Computed values

* cubic boron nitride (BN) (space group F$\bar{4}$3m, #216), interstitial hydrogen neighboring a boron vacancy defect, 0 charge state, spin-1, near-C_3v symmetry: HSE06 hybrid DFT sum of B atomic spin populations -0.03 electrons, sum of H atomic spin populations 0.03 electrons, sum of N atomic spin populations 2.00 electrons